First-principles data

r2SCAN+rVV10 predicts that YC in C2/m (remark: the magnetic order is undecided) has a largest atomic magnetic moment of 0.07 μ_B, a spontaneous magnetization of 0.06 T and a magnitude of the spin polarisation of the Fermi-level density of states of 25 %.

r2SCAN+rVV10 predicts that CoNi2Zn2P2S2 in R-3m, no. 166 (remark: the magnetic order is undecided) has a largest atomic magnetic moment of 0.92 μ_B, a spontaneous magnetization of 0.00 T, a magnitude of the spin polarisation of the Fermi-level density of states of 0.00 % and a ferromagnetic stabilization energy relative to the lowest competing magnetic order of -3 meV per magnetic atom.

r²SCAN predicts that Ca2NiCoN2 in Pmmm has a largest atomic magnetic moment of 1.38 μ_B, a spontaneous magnetization of 0.00 T and a ferromagnetic stabilization energy relative to the lowest competing magnetic order of -142 meV per magnetic atom.

r2SCAN+rVV10 predicts that cobalt titanium telluride (CoTi2Te5) in Cmcm, no. 63 has a largest atomic magnetic moment of 1.79 μ_B, a spontaneous magnetization of 0.00 T, a magnitude of the spin polarisation of the Fermi-level density of states of 0.00 % and a ferromagnetic stabilization energy relative to the lowest competing magnetic order of -7 meV per magnetic atom.

r2SCAN+U gives manganese molybdenum oxide (Mn2MoO6) in Pnma, no. 62 a largest atomic magnetic moment of 3.28 μ_B, a spontaneous magnetization of 0.00 T and a ferromagnetic stabilization energy relative to the lowest competing magnetic order of -17 meV per magnetic atom.

r²SCAN predicts that Cs2LiCu2Fe2TaSe8 in P2, no. 3 has a largest atomic magnetic moment of 3.48 μ_B, a spontaneous magnetization of 0.00 T and a ferromagnetic stabilization energy relative to the lowest competing magnetic order of -418 meV per magnetic atom.

r²SCAN predicts that BaTa3Zn5 in P-3m1 (remark: the magnetic order is undecided) has a largest atomic magnetic moment of 0.18 μ_B, a spontaneous magnetization of 0.01 T and a magnitude of the spin polarisation of the Fermi-level density of states of 3 %.

r2SCAN+U gives MnScThO5 in C2/m a largest atomic magnetic moment of 3.31 μ_B, a spontaneous magnetization of 0.00 T and a ferromagnetic stabilization energy relative to the lowest competing magnetic order of -51 meV per magnetic atom.